crystal & symmetry & functional & bulk modulus [GPa] \\
\hline
monoclinic BiP5 & P21/m & r²SCAN+rVV10 & 52 \\
Sr3Ag2In3 & Cmcm & r²SCAN & 39 \\
monoclinic Zr3NiGe3 & C2/m & r²SCAN & 145 \\
orthorhombic Zn2MnO4 & Pbam & r²SCAN & 155 \\
hexagonal Sc2Ni12P7 & P-6 & r²SCAN & 195 \\
B16PoSe15 & Cm & r²SCAN+D4 & 47 \\
orthorhombic Cs2(NO2)(NO3) & Ima2 & r²SCAN+rVV10 & 22 \\
Cs3AgSn4 & Pmmn & r²SCAN+rVV10 & 16 \\